Simulation summary

surface reaction SiCl2N(CH3)2* → SiClN(CH3)2* + Cl* on the Ni-terminated δ-Ni2Si(100) surface (axes b < a < c) / harmonic transition-state theory on r2SCAN+rVV10//rev-vdW-DF2 (remark: the same calculation in rev-vdW-DF2 missed its lab check on barriers) / log10 of the forward rate constant in s⁻¹ (200 °C) 11.3 / log10 of the forward rate constant in s⁻¹ (300 °C) 11.5 / log10 of the forward rate constant in s⁻¹ (400 °C) 11.7 / log10 of the backward rate constant in s⁻¹ (300 °C, per site at unit coverages) 9.0
amorphous Ga2O3, reaction Ga-O + H2O → Ga-OH + H-O of one molecule with one Ga-O bond, at one 1.79 Å bond picked for a low product, with the attacked Ga bonded to 4 O, and the leaving O to 2 Ga at an angle of 103° to the bond / r2SCAN+rVV10 (remark: this method missed its lab check on reaction energies; a learned potential made the glass; other bonds change too; the search is unsure in glasses with a metal; the attacked bond doesn't fully break) / free energy of reaction (each gas at 1 bar, 25 °C) -0.79 eV / free energy of reaction (each gas at 1 bar, 400 °C) -0.17 eV / free energy of reaction (each gas at 1 bar, 900 °C) 0.60 eV
AlN(0001) surface with 3/4 of the topmost Al atoms terminated by OH and the remaining 1/4 by H2O, surface Al atom (bonded to O and 3 N; 1.8 Å below the surface's top heavy atom; one of 12 alike) / r2SCAN ΔSCF on r2SCAN+rVV10 geometries (remark: its lab check passed, but had no case like this; the slab has an unscreened polarization field; the surface is metastable, as it has a lower form; its calibration, in a metal, may not carry over) / core-level Al 2p3/2 binding energy (from the vacuum level, calibrated to one measured line) 78.31 eV
the gas-phase ion-pair formation e⁻ + HfF4(OMe2) → HfF3(OMe2)⁺ + F⁻ + e⁻ / B2GP-PLYP-D3(BJ)//ωB97X-D3(BJ) (remark: not checked against measurements) / thermochemical threshold energy at 0 K 9.23 eV
perovskite SrHfO3 with 1 Sr replaced by Mg in a supercell of 8 formula units, stress-free, space group Pm, pseudocubic axes a ≤ b ≤ c, single domain at 0 K and fixed strain / DFT (LDA) (remark: not checked against measurements) / permittivity between fields of ±1 MV/cm (along b) 25.8 / polarization induced by 1 MV/cm (along b) 2.19 μC/cm² / energy density stored at 1 MV/cm (along b) 1.10 J/cm³
amorphous SiO2 with 4.1×10¹⁴ OH/cm², bis(diethylamino)silane adsorbed on a full inhibitor layer of (dimethylamino)trimethylsilane (bound by SiMe3(NMe2) + H* → SiC3H9* + C2H7N; 2.8 per nm²), less one molecule per cell,, 1.45 nm² cell / transition-state theory on optB88-vdW//r2SCAN+rVV10 (remark: not checked against measurements; one patch of a glass that a learned potential made; the slab has a lower form; with estimated vibrations) / log10 of the rate constant of molecular desorption in s⁻¹ (150 °C) 8.2 / log10 of the rate constant of molecular desorption in s⁻¹ (250 °C) 10.3 / log10 of the rate constant of molecular desorption in s⁻¹ (350 °C) 11.6
indium-doped P6₃mc ZnO with 2.08% substitution on the zinc sublattice (8.8×10²⁰ dopant atoms/cm³), periodic array of neutral dopants, at the undoped r2SCAN lattice, no spin-orbit coupling / HSE06 on r2SCAN geometries (remark: not checked against measurements) / number of free electrons per dopant 1 / calculated band gap of the undoped host 2.513 eV
fluorinated monoclinic HfO2(001), with 7.6 bridging F per nm², O atom (bonded to H and C, and to Hf of the surface; donating an H bond to O) of intact adsorbed MeOH, coverage 0.95 per nm² / HSE06 ΔSCF on r2SCAN+rVV10 geometries (remark: not checked against measurements; one of several forms of this termination; the surface is metastable, as it has a lower form) / core-level O 1s binding-energy shift (relative to O bonded to H and C in gaseous MeOH) 0.33 eV
bare Mo(110), Cl atom (in ClMoO; bonded to Mo, and to Mo of the surface) of reacted MoOCl4 (split into ClMoO (on Mo) and 3 × Cl (on Mo)), coverage 0.89 per nm² / RPBE ΔSCF on r2SCAN+rVV10 geometries (remark: not checked against measurements; other products may be lower) / core-level Cl 2p3/2 binding-energy shift (relative to Cl bonded to Mo in gaseous MoOCl4, after adding the adsorbate-free surface's work function) -2.35 eV
Ru(C4H6)(CO) + CO⁺ product channel in the gas-phase dissociation of Ru(C4H6)(CO)2⁺, ligand: butadiene / ωB97M-V//ωB97X-D3(BJ) (remark: not checked against measurements) / dissociation energy at 0 K 8.97 eV
amorphous indium gallium zinc oxide with an atomic ratio of In:Ga:Zn = 3:1:2, O atom (bonded to 1 In, 1 Ga and 1 Zn; 3.82 Å from the defect) at an O vacancy (charge +2; the missing O was bonded to 3 In and 1 Ga; nearest metals Ga at 2.2 Å, In at 2.3 Å, In at 2.4 Å, In at 2.5 Å and Zn at 3.2 Å) / DFT-r2SCAN (remark: such values missed their lab check; a learned potential made the glass) / quadrupole coupling C_Q of ¹⁷O 4.03 MHz / field-gradient asymmetry η 0.67
substoichiometric antipolar Pbca HfO2 missing 3.12% of its oxygen atoms, with the vacancies uncompensated, clamped to the polar phase's (001) plane at 0% biaxial strain, in its own lowest orientation, Hf32O62 cell / r2SCAN+rVV10 (remark: not checked against measurements) / shortest edge of the pseudocubic cell 4.990 Å / middle edge of the pseudocubic cell 5.015 Å / longest edge of the pseudocubic cell 5.230 Å
(0001) slab of AlN in the wurtzite structure between the SrO faces of shorted SrMoO3(001) electrodes, 8 cation planes thick, cubic perovskite SrMoO3 strained to fit the film, single domain / RPBE on r2SCAN+rVV10 geometries (remark: the same calculation in HSE06 missed its lab check; an electrode reconstructed; an interface reacted; sensitive to spin) / electron barrier (interface that the polarization points away from) 3.62 eV / electron barrier (interface that the polarization points toward) 0.36 eV / hole barrier (interface that the polarization points away from) 0.60 eV / hole barrier (interface that the polarization points toward) 3.86 eV
interstitial K in amorphous MgSiO3, Fermi level at mid-gap / HSE06 on r2SCAN geometries (remark: not checked against measurements; a learned potential made the glass) / most stable charge state 1 e
isolated neutral Sr–Xe atom pair, lowest electronic state found, positive if the Xe end is positive / scalar-relativistic r2SCAN / dipole moment (1.4 Å apart) 0.39 D / dipole moment (1.5 Å apart) -0.65 D / dipole moment (1.6 Å apart) -1.44 D / dipole moment (1.8 Å apart) -0.92 D / dipole moment (2 Å apart) 0.08 D / dipole moment (2.2 Å apart) 1.34 D
Me-amd adsorbed on Al-terminated θ-CuAl2(001), Me-amd: N,N'-dimethylacetamidinate / rev-vdW-DF2 / shortest bond from adsorbate N to surface Al 1.94 Å / longest C-N bond length within the adsorbate 1.47 Å / C-C bond length within the adsorbate 1.51 Å
NF3 adsorbed on TiN(111), with a full layer of O in the places of the next N, and H on one O in three, coverage 1.08 per nm², reacted: split into NF2 (on Ti) and F (on Ti), 1 F-N bond opened / vdW-DF2 (remark: not checked against measurements; an idealized termination; other products may be lower) / reactive adsorption energy from the gas (negative if exothermic) -4.30 eV
amorphous InGaZnO4 with a low mass density of 5.53 g cm⁻³, O atom (bonded to 1 In and 2 Zn at 1.87 to 2.07 Å), defect-free, quenched sample 8 / DFT-r2SCAN (remark: such values missed their lab check; a learned potential made the glass) / quadrupole coupling C_Q of ¹⁷O 3.36 MHz / field-gradient asymmetry η 0.57
gaseous CoOI2⁺, quintet, rearranged, cation of: diiodooxocobalt / ωB97X-D3(BJ) / lowest Hirshfeld spin population on one I atom 0.52 / highest Hirshfeld spin population on one I atom 0.58
thermal atomic layer deposition of RhSi from RhCl3 and then SiH2I2 on the silicon-terminated RhSi(011) surface (MnP structure, b < a < c), doses: 10 Pa for 2 s then 100 Pa for 10 s, with 5 s purges / a mean-field microkinetic model on rev-vdW-DF2 (worse than guessing on published processes) (remark: this model missed its lab check; growth from the precursor alone may be false; saturation is unsure, as dense layers rebuild the surface; by-products leave only because the model's crowding weakens their binding; unlimited, CVD-like growth from an endless supply of gas, off the film's composition; growth may be false, as a reactant would probably just condense) / net Rh growth per cycle (200 °C) 16 atoms/nm² / net Si growth per cycle (200 °C) 0.00 atoms/nm² / net Rh growth per cycle (300 °C) 1700 atoms/nm² / net Si growth per cycle (300 °C) 2.3 atoms/nm² / net Rh growth per cycle (400 °C) 37000 atoms/nm² / net Si growth per cycle (400 °C) 34 atoms/nm²
tetragonal SnZn2O4 (space group P4122, no. 91), C_Zn, on the 4a site with 6 O neighbours at a mean 2.13 Å, with the pure elements as reservoirs / DFT-HSE06 (remark: a lower state may be missing; not checked against measurements) / formation energy with Fermi level in mid gap 1.76 eV / most stable charge with Fermi level in mid gap 2 e / formation energy with Fermi level at valence band top (charge +2) -1.57 eV
amorphous Al2O3 with 7.2×10¹⁴ OH/cm², 1,3-dimethylimidazol-2-ylidene adsorbed, 1.11 nm² cell / transition-state theory on HSE06-D3(BJ)//r2SCAN+rVV10 (remark: not checked against measurements; one patch of a glass that a learned potential made; the slab has a lower form) / Arrhenius activation energy of molecular desorption (250 °C) 1.73 eV / log10 of the rate constant of molecular desorption in s⁻¹ (150 °C) -2.7 / log10 of the rate constant of molecular desorption in s⁻¹ (250 °C) 1.3 / log10 of the rate constant of molecular desorption in s⁻¹ (350 °C) 4.0 / log10 of the rate constant of molecular desorption in s⁻¹ (450 °C) 5.9
gas-phase dissociation Me2CO⁺ → CH3C(O)CH2⁺ (rearranged) + H, parent molecule: acetone / ωB97M-V//ωB97X-D3(BJ) (remark: not checked against measurements) / dissociation energy at 0 K 1.27 eV
bare Ge(100), with buckled dimers (p(2×2)), C atom (in C9H24HfN3; bonded to 3 H and C; C-C 1.51 Å; one of 2 alike) of the adsorbed product of the step Hf(NEtMe)4 → Hf(NEtMe)3* + NEtMe*, coverage 0.78 per nm² / HSE06 ΔSCF on r2SCAN+rVV10 geometries (remark: not checked against measurements; the product may have lower forms) / core-level C 1s binding-energy shift (relative to C bonded to 3 H and C in gaseous Hf(NEtMe)4) -0.56 eV